Relaxed structures from a DFT study of an adatom of N on free-standing monolayer GaSe

They can include metastable forms and reference structures, such as a clean host or a free molecule. Learned potentials proposed many of the starting structures, and made any amorphous part.

A slab (Ga72NSe72, net moment 1 μB), relaxed in HSE06:
145
Lattice="22.6561 0 0 -11.328 19.6207 0 0 0 21" pbc="T T F"
Se 3.789 2.19 7.846
Se 7.565 2.187 7.831
Se 11.342 2.186 7.833
Se 1.889 5.45 7.849
Se 5.676 5.46 7.833
Se 9.455 5.46 7.834
Se 3.774 8.722 7.83
Se 7.564 8.731 7.838
Se -1.899 11.983 7.849
Se 1.878 11.983 7.841
Se 5.658 11.99 7.832
Se -0.01 15.254 7.839
Se 3.768 15.254 7.845
Se -5.657 18.53 7.839
Se -1.884 18.528 7.825
Se 1.886 18.525 7.827
Se 15.119 2.186 7.854
Se 18.897 2.165 7.915
Se -1.884 5.429 7.883
Se 17.001 5.44 7.876
Se 13.229 5.457 7.851
Se -3.78 8.711 7.863
Se -0.007 8.708 7.856
Se 11.338 8.731 7.854
Se 15.105 8.724 7.866
Se -5.675 11.993 7.864
Se 9.452 12.004 7.862
Se 13.208 12.009 7.882
Se -7.569 15.275 7.885
Se -3.789 15.259 7.855
Se 7.553 15.268 7.894
Se 11.316 15.289 7.933
Se 5.668 18.525 7.88
Se 0.014 2.143 7.967
Se 9.47 18.549 7.969
Se -9.462 18.561 7.97
Ga 3.817 0.024 9.022
Ga 7.563 0.005 8.982
Ga 11.327 0.002 8.979
Ga 15.085 0.002 8.993
Ga 1.923 3.286 9.03
Ga 5.681 3.28 8.99
Ga 9.453 3.278 8.984
Ga 13.224 3.274 8.999
Ga 16.998 3.264 9.038
Ga -3.77 6.535 9.027
Ga 0.007 6.531 9.02
Ga 3.785 6.544 8.988
Ga 7.565 6.548 8.986
Ga 11.338 6.547 8.999
Ga 15.111 6.542 9.017
Ga -5.663 9.812 9.017
Ga -1.892 9.805 9.009
Ga 1.886 9.802 8.994
Ga 5.664 9.807 8.984
Ga 9.447 9.817 9.004
Ga 13.218 9.82 9.02
Ga -7.553 13.09 9.03
Ga -3.782 13.079 9.008
Ga -0.009 13.074 8.995
Ga 3.768 13.07 8.992
Ga 7.544 13.061 9.001
Ga 11.323 13.093 9.049
Ga 1.876 16.348 8.989
Ga 5.642 16.339 9.02
Ga -5.667 16.362 9.017
Ga -1.894 16.353 8.991
Ga -1.875 3.267 9.072
Ga -9.434 16.365 9.078
Ga 9.42 16.363 9.076
Ga 7.543 19.607 9.058
Ga 0.002 0.001 9.212
Ga 7.587 0.007 11.438
Ga 11.319 0.002 11.435
Ga 15.035 0.003 11.444
Ga 5.694 3.287 11.447
Ga 9.456 3.28 11.439
Ga 7.568 6.549 11.442
Ga 3.796 6.558 11.444
Ga 5.658 9.796 11.44
Ga 3.755 13.058 11.449
Ga 1.859 16.344 11.447
Ga -1.894 16.352 11.447
Ga 3.88 0.027 11.469
Ga -1.856 3.269 11.524
Ga 1.954 3.327 11.48
Ga 13.222 3.275 11.456
Ga 17.004 3.256 11.495
Ga -3.77 6.539 11.483
Ga 0.01 6.537 11.478
Ga 11.337 6.546 11.456
Ga 15.111 6.539 11.474
Ga -5.662 9.812 11.473
Ga -1.891 9.807 11.465
Ga 1.885 9.801 11.45
Ga 9.447 9.814 11.461
Ga 13.217 9.821 11.476
Ga 7.516 13.013 11.452
Ga -7.548 13.088 11.486
Ga -3.779 13.078 11.464
Ga -0.012 13.073 11.451
Ga 11.32 13.104 11.506
Ga 5.601 16.316 11.473
Ga 9.341 16.263 11.536
Ga -9.418 16.384 11.529
Ga -5.657 16.362 11.476
Ga 7.438 19.582 11.513
Ga 0.128 0.065 11.692
Se 3.832 2.208 12.626
Se 7.58 2.188 12.593
Se 11.333 2.18 12.595
Se 15.094 2.17 12.621
Se 16.996 5.445 12.634
Se -1.884 5.464 12.647
Se 1.929 5.499 12.629
Se 5.685 5.467 12.597
Se 9.45 5.455 12.6
Se 13.218 5.451 12.615
Se -3.776 8.722 12.627
Se 0 8.723 12.615
Se 3.781 8.725 12.604
Se 7.554 8.724 12.6
Se 11.329 8.722 12.618
Se 15.105 8.722 12.625
Se -5.66 11.989 12.628
Se -1.892 11.987 12.615
Se 1.871 11.978 12.604
Se 5.632 11.955 12.612
Se 9.426 11.987 12.629
Se 13.214 12 12.638
Se 3.723 15.23 12.616
Se 7.45 15.157 12.641
Se -7.532 15.257 12.649
Se -3.77 15.259 12.613
Se -0.017 15.252 12.602
Se -5.587 18.541 12.627
Se -1.874 18.533 12.6
Se 1.847 18.522 12.606
Se 5.533 18.5 12.633
Se 18.891 2.151 12.656
Se 0.09 2.318 12.691
Se 11.31 15.295 12.668
Se -9.245 18.546 12.681
Se 8.872 18.226 13.053
N 10.471 19.015 13.175

A slab (Ga72NSe72, net moment 1 μB), relaxed in HSE06:
145
Lattice="22.6561 0 0 -11.328 19.6207 0 0 0 21" pbc="T T F"
Se 3.794 2.18 7.937
Se 7.567 2.183 7.924
Se 11.344 2.182 7.935
Se 1.893 5.471 7.917
Se 5.678 5.457 7.917
Se 9.458 5.454 7.924
Se -0.009 8.712 7.947
Se 3.777 8.734 7.91
Se 7.565 8.729 7.919
Se 11.342 8.722 7.939
Se -1.902 11.985 7.943
Se 1.876 11.989 7.931
Se 5.658 11.996 7.916
Se 9.451 11.998 7.941
Se -0.014 15.258 7.938
Se 3.766 15.261 7.945
Se -1.897 18.528 7.929
Se 1.879 18.526 7.932
Se 15.126 2.182 7.97
Se -1.885 5.421 7.992
Se 13.234 5.448 7.95
Se 17.009 5.422 7.987
Se -3.778 8.704 7.961
Se 15.113 8.708 7.959
Se -5.673 11.988 7.957
Se 13.218 11.992 7.96
Se -7.569 15.272 7.977
Se -3.793 15.261 7.95
Se 7.545 15.268 7.968
Se 11.332 15.269 7.986
Se -5.675 18.534 7.952
Se 5.669 18.532 8.01
Se -9.469 18.557 8.045
Se 18.904 2.142 8.059
Se 0.02 2.161 8.055
Se 9.466 18.544 8.09
Ga 3.789 0.019 9.13
Ga 7.551 0.007 9.086
Ga 11.317 0 9.082
Ga 15.074 0.002 9.109
Ga 1.939 3.311 9.101
Ga 5.683 3.279 9.078
Ga 9.452 3.275 9.079
Ga 13.225 3.269 9.104
Ga -3.767 6.531 9.133
Ga 0.011 6.534 9.11
Ga 7.566 6.546 9.07
Ga 11.34 6.541 9.09
Ga 15.118 6.529 9.118
Ga 3.789 6.555 9.064
Ga -5.661 9.806 9.112
Ga -1.893 9.806 9.103
Ga 1.888 9.806 9.08
Ga 5.668 9.812 9.065
Ga 9.449 9.811 9.085
Ga 13.225 9.806 9.105
Ga -7.555 13.084 9.117
Ga -3.784 13.08 9.103
Ga -0.012 13.076 9.089
Ga 3.767 13.072 9.083
Ga 7.545 13.066 9.082
Ga 11.331 13.079 9.118
Ga 1.872 16.349 9.092
Ga 5.644 16.337 9.122
Ga 9.436 16.323 9.143
Ga -5.671 16.359 9.115
Ga -1.901 16.353 9.091
Ga -1.865 3.264 9.192
Ga 17.003 3.254 9.165
Ga -9.442 16.362 9.155
Ga 7.551 19.585 9.206
Ga 0.015 0.017 9.293
Ga 7.557 0.01 11.542
Ga 11.294 0.001 11.538
Ga 5.696 3.288 11.535
Ga 9.453 3.279 11.535
Ga 1.986 3.385 11.545
Ga 7.57 6.549 11.526
Ga 11.338 6.542 11.547
Ga 3.809 6.584 11.52
Ga 1.888 9.808 11.537
Ga 5.667 9.808 11.521
Ga 9.448 9.808 11.541
Ga 7.522 13.023 11.535
Ga -0.016 13.074 11.545
Ga 3.756 13.058 11.54
Ga 1.852 16.343 11.549
Ga -1.905 16.352 11.548
Ga 3.818 0.029 11.585
Ga 15.001 0.002 11.56
Ga 17.015 3.244 11.623
Ga -1.829 3.264 11.646
Ga 13.22 3.273 11.561
Ga -3.766 6.538 11.588
Ga 0.018 6.546 11.569
Ga 15.117 6.528 11.575
Ga -5.661 9.808 11.568
Ga -1.893 9.811 11.559
Ga 13.224 9.803 11.561
Ga -7.553 13.082 11.573
Ga -3.784 13.08 11.559
Ga 11.331 13.074 11.575
Ga 9.388 16.232 11.59
Ga 5.603 16.312 11.576
Ga -9.438 16.369 11.609
Ga -5.668 16.361 11.572
Ga 7.373 19.584 11.668
Ga 0.114 0.13 11.766
Se 3.828 2.223 12.714
Se 7.574 2.192 12.692
Se 11.326 2.179 12.697
Se 15.086 2.169 12.736
Se 13.216 5.45 12.715
Se 17.002 5.441 12.744
Se -1.875 5.473 12.748
Se 1.953 5.539 12.717
Se 5.685 5.473 12.677
Se 9.448 5.456 12.691
Se -3.775 8.726 12.726
Se 0.004 8.732 12.704
Se 3.792 8.743 12.687
Se 7.555 8.724 12.682
Se 11.329 8.718 12.704
Se 15.109 8.713 12.719
Se -5.665 11.989 12.72
Se -1.896 11.99 12.71
Se 1.871 11.981 12.695
Se 5.64 11.963 12.697
Se 9.429 11.981 12.704
Se 13.218 11.98 12.722
Se 3.721 15.226 12.713
Se 7.47 15.166 12.726
Se 11.326 15.246 12.75
Se -7.547 15.258 12.735
Se -3.781 15.26 12.712
Se -0.026 15.251 12.701
Se -5.631 18.543 12.723
Se -1.903 18.532 12.701
Se 1.815 18.518 12.716
Se 18.909 2.143 12.79
Se 0.166 2.383 12.769
Se -9.339 18.535 12.792
Se 5.481 18.489 12.758
Se 8.912 18.137 13.09
N 10.086 19.47 13.067

A slab (Ga72NSe72, charge +2, net moment 1 μB), relaxed in HSE06:
145
Lattice="22.6561 0 0 -11.328 19.6207 0 0 0 21" pbc="T T F"
Se 3.791 2.189 7.94
Se 1.895 5.464 7.932
Se 3.777 8.73 7.925
Se 5.66 11.993 7.935
Se -5.646 18.53 7.927
Se -1.878 18.527 7.922
Se 1.89 18.526 7.935
Se 0.02 2.198 7.976
Se 7.567 2.178 7.95
Se 11.351 2.177 7.958
Se 15.122 2.182 7.969
Se 18.889 2.167 8.019
Se -1.887 5.43 7.988
Se 16.998 5.436 7.978
Se 5.669 5.464 7.954
Se 9.46 5.461 7.992
Se 13.238 5.454 7.97
Se -3.785 8.703 7.995
Se 0.001 8.707 7.974
Se 7.561 8.741 7.962
Se 11.343 8.737 7.97
Se 15.103 8.719 7.965
Se -5.682 11.989 7.994
Se -1.895 11.985 8.008
Se 1.889 11.985 7.96
Se 9.451 12.004 7.967
Se 13.207 12.001 7.975
Se -7.568 15.271 7.983
Se -3.786 15.267 7.974
Se -0.002 15.263 7.96
Se 3.772 15.258 7.957
Se 7.545 15.262 7.98
Se 11.321 15.275 8.009
Se -9.414 18.54 7.97
Se 5.663 18.523 7.982
Se 9.473 18.549 8.111
Ga 3.825 0.014 9.099
Ga 15.08 0.002 9.105
Ga 0.091 0.05 9.145
Ga 1.925 3.303 9.103
Ga 5.678 3.277 9.087
Ga 9.457 3.259 9.089
Ga 13.232 3.273 9.114
Ga 0.012 6.523 9.12
Ga 15.12 6.545 9.131
Ga 18.88 6.517 9.138
Ga 3.774 6.561 9.091
Ga 7.552 6.559 9.09
Ga 11.36 6.558 9.109
Ga -1.887 9.788 9.115
Ga 1.899 9.802 9.105
Ga 5.652 9.817 9.095
Ga 9.452 9.823 9.114
Ga 13.229 9.821 9.131
Ga 16.978 9.8 9.129
Ga -3.794 13.091 9.114
Ga 0.014 13.088 9.106
Ga 3.78 13.075 9.106
Ga 7.542 13.058 9.104
Ga 11.329 13.08 9.144
Ga 15.084 13.091 9.134
Ga 5.645 16.339 9.12
Ga 9.423 16.329 9.136
Ga -9.438 16.372 9.143
Ga -5.673 16.371 9.115
Ga -1.888 16.365 9.103
Ga 1.886 16.357 9.106
Ga -3.758 19.608 9.088
Ga 0.001 19.608 9.093
Ga 7.525 19.615 9.138
Ga -1.868 3.263 9.152
Ga 16.99 3.272 9.151
Ga 5.691 3.284 11.547
Ga 3.784 6.572 11.548
Ga -3.742 19.612 11.545
Ga 3.89 0.024 11.556
Ga 14.995 0.012 11.561
Ga 18.587 0.073 11.582
Ga 0.341 0.194 11.59
Ga -1.854 3.26 11.607
Ga 9.457 3.261 11.555
Ga 13.222 3.278 11.573
Ga 16.979 3.281 11.612
Ga 1.964 3.353 11.56
Ga 0.015 6.526 11.578
Ga 15.117 6.547 11.589
Ga 18.881 6.519 11.595
Ga 7.554 6.558 11.557
Ga 11.358 6.558 11.573
Ga -1.887 9.788 11.582
Ga 1.896 9.798 11.564
Ga 5.643 9.798 11.552
Ga 9.451 9.813 11.574
Ga 13.228 9.818 11.588
Ga 16.978 9.801 11.589
Ga 7.507 12.98 11.56
Ga -3.794 13.091 11.581
Ga 0.008 13.084 11.569
Ga 3.763 13.058 11.564
Ga 11.331 13.064 11.606
Ga 15.086 13.091 11.591
Ga 9.354 16.062 11.581
Ga 5.592 16.309 11.575
Ga -9.43 16.386 11.598
Ga -5.668 16.372 11.574
Ga -1.894 16.365 11.562
Ga 1.863 16.35 11.563
Ga -0.021 19.609 11.55
N 10.283 19.006 12.646
Se 3.821 2.204 12.71
Se 7.57 2.18 12.687
Se 11.334 2.173 12.701
Se 15.09 2.172 12.745
Se -1.878 5.443 12.745
Se 1.929 5.495 12.741
Se 5.673 5.464 12.687
Se 9.45 5.455 12.665
Se 13.225 5.452 12.729
Se -3.779 8.712 12.723
Se 0.006 8.711 12.717
Se 3.779 8.722 12.733
Se 7.549 8.729 12.7
Se 11.334 8.727 12.729
Se 5.63 11.949 12.738
Se -5.674 11.992 12.72
Se -1.892 11.987 12.682
Se 1.879 11.976 12.716
Se 9.426 11.984 12.743
Se 3.728 15.232 12.734
Se -7.554 15.274 12.739
Se -3.781 15.271 12.712
Se -0.017 15.26 12.714
Se -5.602 18.544 12.737
Se -1.883 18.533 12.73
Se 1.836 18.521 12.738
Se 18.886 2.17 12.785
Se 0.104 2.306 12.78
Se 16.992 5.449 12.766
Se 15.102 8.72 12.756
Se 13.214 11.993 12.763
Se 7.44 15.139 12.765
Se 11.323 15.273 12.776
Se 5.504 18.494 12.768
Se -9.273 18.557 12.775
Se 8.848 18.193 13.078

A slab (Ga72NSe72, charge -1), relaxed in r2SCAN+rVV10:
145
Lattice="22.5035 0 0 -11.2517 19.4886 0 0 0 21" pbc="T T F"
Se 7.472 2.168 7.805
Se 11.229 2.173 7.768
Se 14.986 2.175 7.764
Se 18.742 2.173 7.792
Se -1.874 5.409 7.785
Se 1.869 5.378 7.844
Se 5.611 5.395 7.831
Se 9.356 5.42 7.793
Se 13.105 5.427 7.767
Se 16.863 5.424 7.765
Se 0.012 8.642 7.799
Se 3.756 8.647 7.808
Se -3.745 8.662 7.757
Se 7.499 8.665 7.811
Se 11.237 8.678 7.792
Se 14.986 8.678 7.767
Se -5.615 11.909 7.758
Se -1.859 11.9 7.774
Se 1.893 11.9 7.788
Se 5.642 11.915 7.807
Se 9.387 11.936 7.83
Se 13.111 11.935 7.804
Se 0.016 15.149 7.774
Se -7.498 15.168 7.831
Se -3.74 15.152 7.785
Se 3.772 15.158 7.798
Se 7.53 15.184 7.845
Se -5.636 18.4 7.834
Se -1.873 18.399 7.759
Se 1.874 18.403 7.756
Se 5.626 18.408 7.783
Se 3.721 2.139 7.879
Se 11.261 15.2 7.88
Se -0.015 2.105 7.966
Se -9.404 18.422 7.977
Se 9.418 18.451 7.964
Ga 11.25 0 8.916
Ga 14.995 0.005 8.922
Ga 9.355 3.248 8.946
Ga 13.109 3.256 8.921
Ga 16.863 3.257 8.932
Ga 11.236 6.507 8.941
Ga 14.988 6.508 8.921
Ga 18.748 6.498 8.924
Ga -5.623 9.743 8.915
Ga -1.872 9.733 8.933
Ga 13.118 9.764 8.944
Ga -7.485 12.983 8.943
Ga -3.741 12.981 8.931
Ga 0.014 12.985 8.936
Ga -1.861 16.238 8.931
Ga 1.886 16.244 8.932
Ga -3.738 19.481 8.946
Ga 18.718 0.025 8.994
Ga 5.597 3.228 9.007
Ga 20.592 3.263 8.997
Ga -0.008 6.477 8.975
Ga 3.738 6.484 8.986
Ga 7.485 6.495 8.969
Ga 1.881 9.736 8.956
Ga 5.624 9.747 8.966
Ga 9.372 9.762 8.969
Ga 3.761 12.993 8.956
Ga 7.507 13.012 8.985
Ga 11.257 13.031 9.007
Ga -5.608 16.23 8.977
Ga 5.637 16.259 8.974
Ga 1.858 3.23 9.062
Ga -9.35 16.234 9.083
Ga 9.384 16.268 9.064
Ga -7.485 19.472 9.083
Ga -11.236 19.476 9.295
Ga 11.262 -0.001 11.346
Ga -5.615 9.731 11.345
Ga 14.963 0.008 11.352
Ga 18.645 0.023 11.414
Ga 5.575 3.204 11.44
Ga 9.354 3.248 11.377
Ga 13.103 3.26 11.351
Ga 16.848 3.266 11.363
Ga 20.562 3.319 11.418
Ga -0.015 6.486 11.41
Ga 3.737 6.488 11.416
Ga 7.484 6.492 11.4
Ga 11.236 6.507 11.372
Ga 14.982 6.512 11.351
Ga 18.732 6.521 11.355
Ga -1.871 9.732 11.365
Ga 1.881 9.739 11.387
Ga 5.624 9.748 11.397
Ga 9.376 9.768 11.4
Ga 13.118 9.765 11.376
Ga -7.447 12.933 11.368
Ga -3.725 12.965 11.364
Ga 0.018 12.983 11.366
Ga 3.759 12.991 11.387
Ga 7.504 13.011 11.416
Ga 11.27 13.068 11.441
Ga -5.557 16.2 11.408
Ga -1.839 16.233 11.364
Ga 1.887 16.244 11.364
Ga 5.626 16.26 11.408
Ga -3.681 19.472 11.37
Ga 1.821 3.224 11.492
Ga -9.232 16.209 11.52
Ga 9.372 16.306 11.494
Ga -7.415 19.396 11.52
Ga 22.444 0.017 11.778
Se 7.506 2.146 12.548
Se 11.241 2.165 12.512
Se 14.964 2.179 12.509
Se 9.372 5.414 12.54
Se 13.113 5.423 12.517
Se 16.848 5.44 12.51
Se -3.758 8.67 12.52
Se 0 8.668 12.54
Se 11.251 8.668 12.54
Se 14.999 8.672 12.512
Se -5.58 11.857 12.529
Se -1.85 11.892 12.522
Se 1.883 11.906 12.539
Se 13.148 11.915 12.547
Se -3.675 15.115 12.536
Se 0.027 15.146 12.522
Se 3.744 15.156 12.539
Se -1.814 18.394 12.53
Se 1.859 18.41 12.52
Se 3.72 2.129 12.628
Se 18.681 2.207 12.558
Se 1.867 5.435 12.589
Se 5.619 5.403 12.567
Se -1.936 5.487 12.564
Se 3.753 8.666 12.558
Se 7.501 8.666 12.552
Se 5.624 11.909 12.557
Se 9.387 11.929 12.566
Se -7.357 15.016 12.584
Se 7.479 15.157 12.587
Se 11.278 15.216 12.626
Se -5.447 18.353 12.582
Se 5.522 18.423 12.563
Se -0.129 2.34 12.65
Se 9.138 18.433 12.653
Se -8.844 18.099 13.015
N -10.383 18.916 13.244

A slab (Ga72NSe72, charge -1), relaxed in HSE06:
145
Lattice="22.6561 0 0 -11.328 19.6207 0 0 0 21" pbc="T T F"
Se 7.523 2.182 7.805
Se 11.305 2.187 7.766
Se 15.088 2.189 7.761
Se 18.87 2.187 7.79
Se -1.886 5.445 7.784
Se 1.882 5.414 7.843
Se 5.649 5.431 7.83
Se 9.419 5.456 7.792
Se 13.194 5.463 7.765
Se 16.978 5.46 7.762
Se -3.771 8.72 7.755
Se 0.012 8.701 7.797
Se 3.781 8.704 7.808
Se 7.55 8.723 7.81
Se 11.313 8.735 7.791
Se 15.088 8.735 7.765
Se -5.654 11.988 7.757
Se -1.872 11.98 7.772
Se 1.906 11.979 7.786
Se 5.68 11.994 7.806
Se 9.451 12.015 7.828
Se 13.2 12.014 7.803
Se -7.549 15.27 7.827
Se -3.766 15.254 7.783
Se 0.016 15.251 7.771
Se 3.797 15.26 7.794
Se 7.581 15.285 7.842
Se -5.674 18.524 7.83
Se -1.885 18.523 7.758
Se 1.886 18.527 7.754
Se 5.665 18.531 7.779
Se 3.747 2.153 7.879
Se 11.339 15.302 7.879
Se -0.014 2.116 7.965
Se -9.468 18.547 7.979
Se 9.485 18.576 7.962
Ga 11.327 -0.001 8.907
Ga 15.097 0.004 8.912
Ga 9.419 3.269 8.938
Ga 13.199 3.277 8.913
Ga 16.979 3.278 8.922
Ga 11.312 6.55 8.934
Ga 18.875 6.541 8.915
Ga 15.09 6.551 8.912
Ga -5.662 9.808 8.906
Ga -1.884 9.798 8.924
Ga 1.894 9.801 8.948
Ga 13.207 9.828 8.936
Ga -7.537 13.072 8.934
Ga -3.766 13.069 8.921
Ga 0.014 13.072 8.927
Ga 3.787 13.08 8.946
Ga -1.874 16.347 8.922
Ga 1.899 16.353 8.922
Ga -3.765 19.612 8.937
Ga 18.847 0.023 8.984
Ga 5.636 3.249 8.999
Ga 20.734 3.284 8.988
Ga -0.008 6.521 8.967
Ga 3.763 6.526 8.979
Ga 7.536 6.538 8.962
Ga 5.662 9.812 8.958
Ga 9.435 9.827 8.961
Ga 7.558 13.099 8.976
Ga 11.333 13.118 8.998
Ga -5.647 16.34 8.968
Ga 5.675 16.367 8.963
Ga 1.87 3.25 9.056
Ga -9.412 16.344 9.074
Ga 9.448 16.379 9.055
Ga -7.535 19.602 9.076
Ga -11.313 19.609 9.294
Ga 11.339 -0.001 11.361
Ga 15.065 0.006 11.367
Ga 18.774 0.021 11.428
Ga 9.419 3.269 11.394
Ga 13.193 3.281 11.368
Ga 16.962 3.288 11.378
Ga 20.704 3.342 11.434
Ga -0.015 6.532 11.426
Ga 3.762 6.532 11.434
Ga 7.535 6.535 11.418
Ga 11.312 6.55 11.39
Ga 15.084 6.554 11.368
Ga 18.859 6.565 11.37
Ga -5.654 9.796 11.361
Ga -1.883 9.798 11.381
Ga 1.893 9.805 11.404
Ga 5.661 9.813 11.414
Ga 9.438 9.832 11.417
Ga 13.207 9.829 11.392
Ga -7.498 13.022 11.384
Ga -3.749 13.052 11.379
Ga 0.018 13.07 11.382
Ga 3.783 13.079 11.402
Ga 7.553 13.097 11.431
Ga -5.594 16.309 11.424
Ga -1.851 16.342 11.379
Ga 1.899 16.353 11.379
Ga 5.662 16.369 11.422
Ga -3.707 19.603 11.387
Ga 1.832 3.249 11.51
Ga 5.616 3.229 11.456
Ga 11.344 13.151 11.455
Ga -9.296 16.316 11.536
Ga 9.433 16.415 11.51
Ga -7.461 19.528 11.538
Ga 22.598 0.017 11.806
Se 11.319 2.178 12.522
Se 15.067 2.192 12.518
Se 13.203 5.458 12.526
Se 16.963 5.475 12.519
Se -3.783 8.728 12.53
Se 11.328 8.725 12.55
Se 15.102 8.728 12.521
Se -5.618 11.938 12.537
Se -1.863 11.973 12.532
Se 1.895 11.987 12.549
Se -3.7 15.216 12.545
Se 0.027 15.248 12.532
Se 3.768 15.258 12.547
Se -1.827 18.517 12.538
Se 1.871 18.533 12.528
Se 3.75 2.147 12.635
Se 7.559 2.16 12.558
Se 18.808 2.221 12.565
Se 5.657 5.441 12.578
Se 9.436 5.449 12.551
Se -1.949 5.526 12.573
Se 1.879 5.474 12.6
Se -0.001 8.727 12.55
Se 3.777 8.725 12.568
Se 7.551 8.724 12.563
Se 5.661 11.989 12.567
Se 9.448 12.006 12.575
Se 13.237 11.994 12.555
Se -7.407 15.119 12.594
Se 7.526 15.257 12.595
Se 11.352 15.31 12.631
Se -5.484 18.475 12.593
Se 5.559 18.546 12.569
Se -0.13 2.363 12.664
Se 9.196 18.554 12.664
Se -8.908 18.222 13.017
N -10.437 19.042 13.246

A slab (Ga72NSe72, charge -2, net moment 1 μB), relaxed in r2SCAN+rVV10:
145
Lattice="22.5035 0 0 -11.2517 19.4886 0 0 0 21" pbc="T T F"
Se -3.743 8.658 7.742
Se -5.614 11.908 7.746
Se -1.867 18.397 7.746
Se 1.883 18.401 7.742
Se 7.474 2.164 7.795
Se 11.234 2.171 7.755
Se 14.991 2.17 7.751
Se 18.748 2.168 7.783
Se -1.868 5.404 7.774
Se 1.874 5.371 7.836
Se 5.613 5.388 7.826
Se 9.36 5.417 7.778
Se 13.108 5.425 7.753
Se 16.868 5.421 7.751
Se 0.018 8.637 7.791
Se 3.76 8.64 7.799
Se 7.503 8.66 7.804
Se 11.241 8.674 7.778
Se 14.989 8.675 7.756
Se -1.854 11.898 7.761
Se 1.898 11.897 7.779
Se 5.65 11.912 7.798
Se 9.392 11.933 7.825
Se 13.115 11.934 7.795
Se 0.021 15.146 7.761
Se -7.495 15.166 7.821
Se -3.737 15.15 7.775
Se 3.781 15.155 7.79
Se 7.537 15.18 7.835
Se -5.629 18.397 7.821
Se 5.638 18.405 7.775
Se 3.723 2.133 7.876
Se 11.265 15.197 7.876
Se -0.011 2.098 7.967
Se -9.399 18.419 7.974
Se 9.43 18.45 7.967
Ga 15.003 0.002 8.907
Ga 9.358 3.246 8.933
Ga 13.115 3.254 8.908
Ga 16.868 3.254 8.919
Ga 11.239 6.504 8.925
Ga 14.991 6.504 8.908
Ga 18.751 6.495 8.907
Ga -5.62 9.741 8.901
Ga -1.869 9.73 8.919
Ga 1.888 9.732 8.948
Ga 13.12 9.761 8.933
Ga -7.482 12.982 8.93
Ga -3.737 12.978 8.919
Ga 0.017 12.983 8.922
Ga 3.768 12.988 8.947
Ga -1.856 16.236 8.919
Ga 1.891 16.242 8.919
Ga -3.731 19.477 8.931
Ga 0.006 19.485 8.9
Ga 18.726 0.022 8.99
Ga 5.601 3.221 9.004
Ga 20.595 3.261 8.989
Ga -0.003 6.471 8.967
Ga 3.741 6.478 8.976
Ga 7.491 6.489 8.962
Ga 5.627 9.743 8.956
Ga 9.378 9.757 8.961
Ga 7.512 13.009 8.975
Ga 11.262 13.027 9.003
Ga -5.605 16.229 8.967
Ga 5.646 16.255 8.967
Ga 1.861 3.226 9.06
Ga -9.344 16.232 9.077
Ga 9.388 16.264 9.059
Ga -7.477 19.464 9.077
Ga -11.223 19.473 9.3
Ga 11.269 0 11.333
Ga 14.972 0.006 11.34
Ga 13.105 3.257 11.341
Ga 14.984 6.511 11.341
Ga 18.733 6.52 11.339
Ga -5.618 9.73 11.333
Ga 18.655 0.025 11.412
Ga 5.571 3.193 11.44
Ga 9.359 3.243 11.366
Ga 16.853 3.262 11.353
Ga 20.556 3.323 11.411
Ga -0.012 6.484 11.404
Ga 3.742 6.483 11.409
Ga 7.484 6.487 11.396
Ga 11.24 6.503 11.359
Ga -1.867 9.73 11.353
Ga 1.883 9.736 11.381
Ga 5.63 9.742 11.39
Ga 9.375 9.763 11.395
Ga 13.123 9.762 11.366
Ga -7.445 12.931 11.356
Ga -3.723 12.965 11.354
Ga 0.022 12.98 11.355
Ga 3.762 12.99 11.381
Ga 7.509 13.006 11.409
Ga 11.271 13.066 11.439
Ga -5.555 16.2 11.4
Ga -1.837 16.231 11.354
Ga 1.892 16.241 11.353
Ga 5.631 16.257 11.404
Ga -3.667 19.472 11.356
Ga 1.824 3.216 11.491
Ga -9.241 16.21 11.516
Ga 9.378 16.301 11.49
Ga -7.405 19.384 11.516
Ga 22.466 0.024 11.789
Se 7.512 2.142 12.539
Se 11.246 2.162 12.505
Se 14.969 2.176 12.497
Se 9.378 5.41 12.529
Se 13.117 5.419 12.504
Se 16.852 5.437 12.497
Se -3.759 8.669 12.506
Se 0.001 8.666 12.532
Se 3.756 8.662 12.55
Se 7.504 8.66 12.55
Se 11.255 8.663 12.529
Se 15.003 8.668 12.505
Se -5.58 11.856 12.518
Se -1.848 11.891 12.511
Se 1.886 11.904 12.532
Se 5.628 11.905 12.549
Se 13.153 11.913 12.539
Se -3.673 15.114 12.527
Se 0.03 15.143 12.511
Se 3.748 15.155 12.532
Se -1.804 18.393 12.519
Se 1.866 18.409 12.506
Se 3.718 2.114 12.628
Se 18.683 2.206 12.557
Se -0.138 2.349 12.646
Se 1.871 5.431 12.582
Se 5.62 5.394 12.561
Se -1.938 5.491 12.555
Se 9.39 11.924 12.561
Se -7.361 15.017 12.571
Se 7.484 15.153 12.582
Se 11.277 15.21 12.628
Se -5.432 18.355 12.571
Se 5.53 18.421 12.555
Se 9.152 18.433 12.646
Se -8.831 18.09 13.016
N -10.336 18.97 13.258
